Computed values

Formula, Case, Method, Remark, Infrared band strength per cell for out-of-plane polarisation [km/mol]
Q³ α-cristobalite SiO2(101) surface (4.9 SiOH nm⁻²), "band of the torsion of CH3 bonded to N (mixed with the skeletal bend at N bonded to two C and Si; one mode per cell) at the reacting site after the step Hf-O-H* + SiH(NMe2)3 → Hf-O-SiH(NMe2)2* + HNMe2 (earlier: HfCl4 binds at O-H and loses Cl as HCl, then H2O replaces the grafted group's Cl with OH, releasing HCl (three times)), lateral cell size 1.6 nm²", r2SCAN+rVV10, not checked against measurements; the product may have lower forms, 1.2